First-principles data

[GGA-PBEsol] Li1 Mg1 N1 (space group Pnma, No. 62), (001) surface plane, 10.0 Å thick film: E_vac − E_CBM = 2.48 eV
[HSE] In2Ga3Sb5 (space group Imm2), (100) surface, 6.7 Å film: E_vac − E_CBM = 4.32 eV
[r²SCAN] As1 O6 Pb1 Sb1 (space group P312, No. 149), (11-20) surface plane, 10.4 Å thick film: E_vac − E_CBM = 4.65 eV
[GGA-PBE] ordered ZnSe0.5Te0.5 (space group P3m1, No. 156), (11-20) surface plane, 8.4 Å thick film: E_vac − E_CBM = 3.70 eV
[GGA-PBE] C1 Ge2 Sn3 (space group P3m1, No. 156), (11-20) surface plane, 4.1 Å thick film: E_vac − E_CBM = 4.04 eV
[DFT-LDA] ordered Si0.5Sn0.5 (space group F-43m, No. 216), (110) surface plane, H-capped slab of thickness 6.4 Å: E_vac − E_CBM = 3.21 eV
[HSE] S1 Sc2 Se1 Te1, nanosheet (remark: doubtful): E_vac − E_CBM = 4.70 eV
[GGA-PBEsol] ordered Ge0.5Si0.5O2 (space group P2_1/c, No. 14), (001) surface plane, 9.4 Å thick film: E_vac − E_CBM = 4.58 eV
[WC] delafossite LaCuO2 (space group R-3m, No. 166), (10-10) surface plane, 6.7 Å thick film: E_vac − E_CBM = 3.59 eV
[GGA-PBEsol] Al1 B1 N2 (space group P3m1, No. 156), (11-20) surface plane, 10.0 Å thick film: E_vac − E_CBM = 2.46 eV
[GGA-PBEsol] As1 Ga1 In1 Sb1 (space group P3m1, No. 156), (11-20) surface plane, 6.6 Å thick film: E_vac − E_CBM = 4.22 eV
[GGA-PBE] In3 Sc1 Te4, slab cut parallel to the (100) plane, about 8 Å thick, with selenium in place of the outermost tellurium: E_vac − E_CBM = 4.55 eV
[DFT-LDA] cristobalite SiO2 (space group P4_12_12, No. 92), (001) surface plane, 10.3 Å thick film: E_vac − E_CBM = 4.49 eV; vs experimental value: SiO2 (amorphous): electron affinity 0.9 eV (298 K)
[GGA-PBEsol] orthorhombic BaI2 (space group Pnma), (001) surface, 21.1 Å film: E_vac − E_CBM = 2.36 eV
[DFT-LDA] Sb2 Se1 Te2 (space group R3m, No. 160), nanosheet, 2-layer stack (remark: doubtful): E_vac − E_CBM = 4.42 eV
[r²SCAN+D3(BJ)] ordered Hf0.4Zr0.6S2, nanosheet: E_vac − E_CBM = 5.21 eV